Simulation summary

We ran r2SCAN+rVV10 on HfO2 in the orthorhombic Pbcn structure with 6.25% Sn substitution on the cation sublattice (in-plane lattice fixed to the polar phase's (001) plane at +2% biaxial strain, most stable orientation of this phase, one Hf30Sn2O64 special quasirandom structure) and found that its effective coordination number of Sn is 6.0, its mean bond length of Sn is 2.094 Å, its effective coordination number of Hf is 5.9, its mean bond length of Hf is 2.109 Å, its effective coordination number of O is 3.0 and its mean bond length of O is 2.108 Å.